Computed values

Task: estimate the DFT (PBEsol) result for the (010) surface of CuNi3Sn2Sb in Cm (4.0 Å film).
Answer: density of states within about 0.2 eV of the Fermi level 0.927 states/eV per atom